Simulation summary

Q: What does HSE12s give for WVHfSi$_{6}$ (#42)?
A: The density of states within about 0.2 eV of the Fermi level is 0.191 states/eV per atom.

Q: What does HSE12+SOC give for Hf$_{2}$Ti$_{2}$CN$_{3}$ (#44)?
A: The density of states within about 0.2 eV of the Fermi level is 0.235 states/eV per atom.

Task: estimate the SCAN+rVV10 result for TeS (P63/mmc).
Answer: density of states within about 0.2 eV of the Fermi level 0.584 states/eV per atom and energy relative to the P1 structure 294.6 meV/atom

Task: estimate the WC result for ZnNiAgLa (#160).
Answer: density of states within about 0.2 eV of the Fermi level 0.642 states/eV per atom and mean Fermi velocity 4.327 10⁵ m/s

Q: What does PBEsol give for PtPd$_{2}$Nb (#123)?
A: The density of states within about 0.2 eV of the Fermi level is 1.448 states/eV per atom, the mean Fermi velocity is 2.344 10⁵ m/s, the shear modulus (Hill average) is 78.06 GPa, the Young's modulus (Hill average) is 211.3 GPa, the elastic constant C11 is 340.0 GPa and the elastic constant C12 is 202.0 GPa.

Task: estimate the HSE06 result for WMo$_{3}$ (#223).
Answer: density of states within about 0.2 eV of the Fermi level 0.460 states/eV per atom

Task: estimate the r2SCAN+SOC result for MnZr$_{3}$O (#221).
Answer: density of states within about 0.2 eV of the Fermi level 0.710 states/eV per atom, largest spin moment on one atom 3.876 μB and largest orbital moment on one atom, in size 0.011 μB

Task: estimate the PBEsol result for hexagonal C40 titanium disilicide.
Answer: density of states within about 0.2 eV of the Fermi level 0.398 states/eV per atom

Q: What does r2SCAN-L give for NbTaCN (#25)?
A: The density of states within about 0.2 eV of the Fermi level is 0.565 states/eV per atom and the mean Fermi velocity is 3.581 10⁵ m/s.

Experiment gives IrMn3 (L12 (AuCu3 type), Pm-3m) an ordered moment of 2.6 μB (for Mn).
Q: What does optB88-vdW give for IrMn$_{3}$ (#221)?
A: The density of states within about 0.2 eV of the Fermi level is 1.437 states/eV per atom, the mean Fermi velocity is 3.406 10⁵ m/s, the spin polarisation near the Fermi level is 7.36 % and the largest spin moment on one atom is 0.235 μB.

Task: estimate the r²SCAN result for Sc2Zn3Al (Cm).
Answer: density of states within about 0.2 eV of the Fermi level 0.644 states/eV per atom, Drude plasma energy (mean over directions) 4.058 eV and resistivity times mean free path, ρλ (mean over directions) 13.86 10⁻¹⁶ Ω m²

Q: What does LDA give for Rh5Sn (R32)?
A: The density of states within about 0.2 eV of the Fermi level is 1.629 states/eV per atom.

Q: What does HSEsol give for Mg4LaY (F-43m)?
A: The density of states within about 0.2 eV of the Fermi level is 0.767 states/eV per atom.

Task: estimate the PBEsol result for ZnRh$_{2}$Ru (#123).
Answer: density of states within about 0.2 eV of the Fermi level 0.664 states/eV per atom, mean Fermi velocity 4.555 10⁵ m/s, shear modulus (Hill average) 134.4 GPa, Young's modulus (Hill average) 341.0 GPa, elastic constant C11 484.0 GPa and elastic constant C12 99.68 GPa

Q: What does HSE06 give for Ta$_{2}$PtS$_{3}$Se$_{3}$ (#156)?
A: The density of states within about 0.2 eV of the Fermi level is 0.313 states/eV per atom.

Q: What does LDA give for SnN (#189)?
A: The density of states within about 0.2 eV of the Fermi level is 0.143 states/eV per atom.

Q: What does r2SCAN+SOC give for NbAuAl2 (P4/mmm) (-2% biaxial strain in the (100) plane)?
A: The density of states within about 0.2 eV of the Fermi level is 0.325 states/eV per atom, the mean Fermi velocity is 4.943 10⁵ m/s, the energy relative to the unstrained cell is 10.00 meV/atom and the mean in-plane stress, positive in tension is -5.085 GPa.

Q: What does LDA give for CdSc2InN (P4/mmm)?
A: The density of states within about 0.2 eV of the Fermi level is 0.440 states/eV per atom.

Q: What does PBEsol give for Ca$_{4}$SbAs (#123)?
A: The density of states within about 0.2 eV of the Fermi level is 0.483 states/eV per atom, the shear modulus (Hill average) is 22.18 GPa, the Young's modulus (Hill average) is 55.98 GPa, the elastic constant C11 is 66.82 GPa, the elastic constant C12 is 33.90 GPa and the elastic constant C13 is 16.62 GPa.

Q: What does r²SCAN give for MgPd$_{5}$ (#65)?
A: The density of states within about 0.2 eV of the Fermi level is 0.969 states/eV per atom.

Q: What does AM05 give for dicopper antimonide (#225) (on the lattice of Rh2Sb)?
A: The density of states within about 0.2 eV of the Fermi level is 0.364 states/eV per atom and the mean Fermi velocity is 9.267 10⁵ m/s.

Q: What does HSE06 give for In$_{2}$Pt (#140) (on the lattice of RhIn2) (remark: doubtful)?
A: The density of states within about 0.2 eV of the Fermi level is 0.376 states/eV per atom.

Q: What does LDA give for ScNiAl2 (Cmcm)?
A: The density of states within about 0.2 eV of the Fermi level is 0.432 states/eV per atom.

Task: estimate the HSE06 result for NiSbTe (#31).
Answer: density of states within about 0.2 eV of the Fermi level 0.416 states/eV per atom

Task: estimate the PBEsol result for BeZnGe$_{2}$Bi$_{4}$ (#82).
Answer: density of states within about 0.2 eV of the Fermi level 0.107 states/eV per atom, shear modulus (Hill average) 21.39 GPa, Young's modulus (Hill average) 55.55 GPa, elastic constant C11 64.48 GPa, elastic constant C12 36.95 GPa and elastic constant C13 35.87 GPa

Task: estimate the r2SCAN+D3(BJ) result for Sr2AgMg (Amm2).
Answer: density of states within about 0.2 eV of the Fermi level 0.718 states/eV per atom and mean Fermi velocity 4.543 10⁵ m/s

Task: estimate the LDA result for NiAs-type NbS (P63/mmc) (+1% uniaxial strain along [1-100]).
Answer: density of states within about 0.2 eV of the Fermi level 0.630 states/eV per atom, mean Fermi velocity 5.286 10⁵ m/s, energy relative to the unstrained cell 0.871 meV/atom and uniaxial stress, positive in tension 1.892 GPa

Task: estimate the revTPSS result for HfCo2Ga (Fm-3m) (-2% uniaxial strain along [111]).
Answer: density of states within about 0.2 eV of the Fermi level 0.349 states/eV per atom, mean Fermi velocity 3.946 10⁵ m/s, spin polarisation near the Fermi level 91.94 % and largest spin moment on one atom 0.609 μB

Task: estimate the r²SCAN result for GaTi$_{6}$As$_{2}$ (#189).
Answer: density of states within about 0.2 eV of the Fermi level 0.399 states/eV per atom

Task: estimate the HISS result for ZnAuCd$_{2}$Ba (#107) (on the lattice of BaMg2AuZn).
Answer: density of states within about 0.2 eV of the Fermi level 0.510 states/eV per atom

Q: What does WC give for A15 PtV$_{3}$ (#223) (-0.75% uniaxial strain along [110])?
A: The density of states within about 0.2 eV of the Fermi level is 1.449 states/eV per atom.

Q: What does HSE06 give for IrTa (#62)?
A: The density of states within about 0.2 eV of the Fermi level is 0.288 states/eV per atom.